Formula, Symmetry, Case, Method, Work function [eV]
Pd7Ag2, P-31m, "(11-20) surface, 9.6 Å film", PBEsol, 5.00